gas-phase dissociative attachment (e + CoCl(NH₂) → NH₂⁻ + CoCl) | CCSD(T)//ωB97X-D3(BJ) (remark: not checked against measurements; spin-contaminated) | thermochemical threshold E_th(0 K) 2.89 eV
amorphous In2O3, O atom (neighbours In at 2.10 Å (which has 5 O), In at 2.21 Å (6 O), In at 2.21 Å (6 O); 2.48 Å from the defect) at an O vacancy (charge +2; the missing O was bonded to 3 In; nearest metals In at 2.5 Å, In at 2.7 Å, In at 2.8 Å, In at 2.9 Å and In at 3.6 Å), 1 eV broadening, energy scale calibrated to ZnO's measured peak | LAK with a full core hole on r2SCAN geometries (remark: not checked against measurements; a learned potential made the glass) | cross section at the 1st of 3 maxima in the O K-edge NEXAFS spectrum 0.90 Mb | O K-edge XAS peak cross-section (peak 2 of 3) 0.73 Mb | oxygen K-edge X-ray absorption cross section at peak 3 of 3 0.42 Mb
clean Mo(110), reaction Mo(C6H6)2 → C12H11Mo* + H* (by C-H scission) at a full inhibitor layer of bis(dimethylamino)dimethylsilane (bound by SiMe2(NMe2)2 → SiC6H17N2* + ½ H2; 2.0 per nm²), less one molecule per cell,, 1.54 nm² supercell | r2SCAN+rVV10 (remark: an unconfirmed saddle; its electronic state is in doubt; the inhibitors move aside, over an unknown barrier) | interatomic distance between the reacting carbon and hydrogen atoms at the transition state 1.47 Å | interatomic distance between the reacting hydrogen and molybdenum atoms at the transition state 1.81 Å | interatomic distance between the reacting carbon and molybdenum atoms at the transition state 2.26 Å
amorphous gallium zinc oxide with an atomic Ga:Zn ratio of 1:1, O atom (bonded to 1 Ga and 3 Zn; 3.93 Å from the defect) at interstitial H (charge -1; as a hydroxyl; nearest metals Ga at 2.2 Å, Ga at 2.4 Å, Zn at 2.4 Å, Zn at 2.6 Å and Zn at 2.7 Å) | LAK on r2SCAN geometries (remark: such values missed their lab check; a learned potential made the glass; metals trap two of the electrons, and in HSE06 such forms are almost never as stable as charge +1; includes a lasting rearrangement of the glass) | C_Q(¹⁷O) -1.97 MHz
Al(CH₂CHCH₂)Cl₂* → AlCl₂* + CH₂CHCH₂* on Al/Co-terminated CoAl(110) | harmonic transition-state theory on rev-vdW-DF2 (remark: this method missed its lab check on barriers; the saddle has no imaginary mode on a rigid slab) | base-10 logarithm of the forward reaction rate constant in s⁻¹ at 200 °C 12.5 | base-10 logarithm of the forward reaction rate constant in s⁻¹ at 300 °C 12.5 | base-10 logarithm of the forward reaction rate constant in s⁻¹ at 400 °C 12.5 | log10(k_rev/s⁻¹) at 300 °C, per site at unit coverages 11.0 | log10 γ at 300 °C, γ = reaction probability per gas-surface collision 0.0
P42/nmc tetragonal modification of HfO₂, in-plane lattice fixed to the polar phase's (011) plane at +3% biaxial strain, most stable orientation of this phase | r2SCAN+rVV10 (remark: this method missed its lab check; the tetragonal cell is distorted, and is tetragonal only on average) | energy relative to the polar orthorhombic Pca2_1 film 54.7 meV per formula unit
the aqueous oxidation of the Si-Si bond of SiH-Si under the dimer of a nine-atom cage cut from Si(100) and capped with H (a cluster model of silicon) by peracetic acid, 3 further explicit waters, etchant at 1 mol/L, one-step oxidation | LC-ωPBE-D3(BJ)/SMD//B3LYP-D4 (remark: this method missed its lab check) | free energy of activation ΔG_act (25 °C, max. rise from reactants or any prior minimum) 131.5 kJ/mol | log10 k (Eyring, per bond, k in s⁻¹, 25 °C, 1 M etchant) -10.3
diffusion of the Ir self-interstitial in bulk CsCl-type IrAl | r2SCAN meta-GGA (remark: not checked against measurements) | barrier to migration 0.65 eV
amorphous Si3N4 with 4.3 NH2 and 4.3 NH per nm², carrying the product of RuO4 → RuO4* (with new covalent bonds), reaction RuO2(μ-O)2* + H2 → (RuO2(μ-O)2·H2)* (with its H-H bond parted), 1.16 nm² cell | HSE06-D3(BJ)//r2SCAN+rVV10 (remark: not checked against measurements; its edge-sharing tetrahedra may be unusually reactive; one patch of a glass that a learned potential made; the precursor's own reaction is doubtful; the slab has a lower form) | reaction energy from the separated reactants to the adsorbed products -2.78 eV
polar orthorhombic Pca21 phase of HfO₂ in which yttrium replaces 6.25% of the cations, filling consecutive cation planes normal to c one at a time, and 1.56% of the oxygen atoms are removed for charge balance, 0 GPa, relaxed Hf₃₀Y₂O₆₃ supercell, single domain, 1-axis on the long axis, 3-axis on the polarization vector as defined from cubic fluorite | DFT (PBEsol) (remark: not checked against measurements) | stiffness coefficient C44 84 GPa | stiffness coefficient C55 83 GPa | stiffness coefficient C66 121 GPa
4H-carborundum, Mn on the Si site (Mn_Si), Si_h site, net magnetic moment 4 μB when the charge is -1 and 5 μB when it is -2 | r2SCAN meta-GGA (remark: such values missed their lab check) | luminescence band width at 0 K for capture of a hole by the defect with charge -2 0.36 eV
metathesis reaction Nb(CH₃O)₅ + Si₂H₆ → NbH(CH₃O)₄ + CH₃OSiH₂SiH₃ in the gas phase | r2SCAN-D4//ωB97X-D3(BJ) (remark: not checked against measurements; the saddle lies below the separated products) | enthalpic barrier at 298 K from infinitely separated reactants along the singlet reaction path 24.9 kJ/mol
a-InGaZnO₄ (cooling rate 270 K/ps), O atom (neighbours In at 2.06 Å (which has 5 O), In at 2.06 Å (5 O), In at 2.10 Å (5 O); 3.3 Å from the defect) at an O vacancy (charge 0; the missing O was bonded to 2 In and 1 Ga; nearest metals Ga at 1.6 Å, In at 1.7 Å, In at 2.5 Å, In at 3.5 Å and In at 3.5 Å) | r2SCAN ΔSCF (remark: not checked against measurements; a learned potential made the glass) | ΔBE(O 1s) relative to the O mean in the defect-free film -0.46 eV
amorphous In-Ga-Zn oxide (In:Ga:Zn = 3:2:1), O atom (bonded to 3 In and 1 Zn at 1.99 to 2.27 Å), defect-free, quenched sample 2 | r2SCAN with semicore states (remark: such values missed their lab check; a learned potential made the glass) | C_Q(¹⁷O) 1.75 MHz
planar-constrained hexagonal h-GaN with 8.33% of the cations replaced by Sc, in-plane cell vectors of the wurtzite phase's (0001) plane scaled by +1% biaxial strain, one special quasi-random Ga₄₄Sc₄N₄₈ cell | r2SCAN+rVV10 | effective coordination number of Ga 3.1 | mean bond distance of Ga to its bonded neighbours 1.865 Å | effective coordination number of Sc 4.2 | mean bond distance of Sc to its bonded neighbours 2.056 Å | effective coordination number of N 3.1 | mean bond distance of N to its bonded neighbours 1.875 Å
the gas-phase dissociative ionization e⁻ + GaH(OiPr) → Ga(OiPr)⁺ + H + 2 e⁻ | CCSD(T)//ωB97X-D3(BJ) (remark: not checked against measurements) | thermochemical threshold E_th(0 K) 9.98 eV